DFT results

Antimony at the niobium position (Sb_Nb) in NbVN2 (space group #25) (12.5% Sb substitution) was studied in optB88-vdW (remark: doubtful: the average over energy may be far from the value at the Fermi level itself, and can even change the other way), where its density of states within about 0.4 eV of the Fermi energy equals 0.181 states/eV per atom.
A neutral N interstitial in Cu (space group Fm-3m) (27-atom cell) was studied in PBEsol, where its density of states within about 0.4 eV of the Fermi energy equals 0.320 states/eV per atom.